{"compound": "As2 Mg2 Ni1 Rh1(113) surface", "space_group": "P-4m2", "system": "nonmagnetic calculation", "method": "r²SCAN", "surface energy σ [J/m^2]": 0.84}
{"compound": "Ga1 Mn1 N2", "space_group": "I-42d", "system": "neutral gallium vacancy (VGa), Ga-rich", "method": "r²SCAN", "defect formation enthalpy ΔHf [eV]": 3.25}
{"compound": "S7 Sc6", "space_group": "P-3", "method": "r2SCAN+rVV10", "formation energy [eV/atom]": -2.15}
{"compound": "Bi2 O1 Sc4", "space_group": "I4/mmm", "method": "r2SCAN+rVV10", "theoretical density [g/cm³]": 6.99, "cohesive energy Ec [eV/atom]": 4.93, "DOS at EF [per eV per atom]": 0.51}
{"compound": "Fe1 Ga1(100) surface", "space_group": "P4/mmm", "method": "r²SCAN", "work function φ [eV]": 4.05}
{"compound": "Al1 Ba1 Ga26 Nb1 O5 Ti8(001) surface", "space_group": "I4mm", "method": "r²SCAN", "surface energy σ [J/m^2]": 0.42}
{"compound": "ordered Ga0.5Al0.5F3", "space_group": "R-3", "method": "r²SCAN", "theoretical density [g/cm³]": 3.94, "signed distance to the hull of all other phases (positive above) [meV/atom]": 4, "cohesive energy Ec [eV/atom]": 4.85}
{"compound": "Ca1 Mg4 Se5", "space_group": "I4/m", "method": "r2SCAN+rVV10", "shear elastic modulus [GPa]": 43, "Young's modulus E [GPa]": 106}
{"compound": "TaNiB", "space_group": "Pnma", "method": "r²SCAN", "calculated energy band gap [eV]": 0.00}
{"compound": "Ga1 Hf1(010) surface", "space_group": "Cmcm", "method": "r²SCAN", "surface energy σ [J/m^2]": 1.70}
{"compound": "Cd1 Cu1 Te3 Zn1", "space_group": "Cm", "method": "r2SCAN+rVV10", "atomic volume [Å³/atom]": 28.7}
{"compound": "TiWO2(PO4)2", "space_group": "P21", "method": "r2SCAN+U", "net magnetic moment μ [μB per atom]": 0.00}
{"compound": "Ca1 Ni4 Yb1", "space_group": "F-43m", "method": "r²SCAN", "maximum on-site magnetic moment [μB]": 0.28, "magnetisation μ0M [T]": 0.14, "spin polarization ratio at the Fermi energy (absolute value) [%]": 43, "E(lowest non-FM order) − E(FM) [meV per magnetic atom]": 5}
{"compound": "Co3 Fe1 Ge4 Ta4", "space_group": "P-43m", "method": "r²SCAN", "net magnetic moment μ [μB per atom]": 0.08}
{"compound": "ordered In0.75Ga0.25N", "space_group": "Pmn21", "method": "a fit to the RPA's screening (on r2SCAN's bands)", "inverse screening length μ [Å⁻¹]": 1.32}
{"compound": "Ba1 Ge3 O9 Zr1", "space_group": "P-6c2", "method": "DD-r2SCANH with spin-orbit coupling", "calculated energy band gap [eV]": 7.37}
{"compound": "Hf1 Rb2 S5 Zn2", "space_group": "Cmcm", "method": "r²SCAN", "shear elastic modulus [GPa]": 20, "Young's modulus E [GPa]": 50}
{"compound": "Ge3 Sc1 Ta4(101) surface", "space_group": "I4/mcm", "method": "r²SCAN", "work function φ [eV]": 3.50}
{"compound": "orthorhombic copper germanium selenide", "space_group": "Imm2", "method": "r²SCAN", "formation energy [eV/atom]": -0.29, "experiment": "formation enthalpy -173.9 kJ/mol (298 K, EMF)"}
{"compound": "Na4W11Si18", "space_group": "P4/nmm", "method": "r2SCAN+rVV10", "atomic volume [Å³/atom]": 15.7}
{"compound": "β-lithium orthotantalate", "method": "an optimally tuned hybrid (PBE-based, with a spin-orbit correction)", "excess of the minimum direct energy gap over Eg as predicted by the optimally tuned hybrid [eV]": 0.07}
{"compound": "Cd3 Cu8 Eu1 Ge4 Se12 Te4", "space_group": "Pm", "method": "r2SCAN+rVV10", "theoretical density [g/cm³]": 5.87, "signed distance to the hull of all other phases (positive above) [meV/atom]": 42, "cohesive energy Ec [eV/atom]": 3.47}
{"compound": "HfZrNi2", "space_group": "Pmc21", "method": "r²SCAN", "K0 [GPa]": 152}
{"compound": "Cs2 Ge3 Pt3(001) surface", "space_group": "Cmcm", "method": "r²SCAN", "surface energy σ [J/m^2]": 0.20}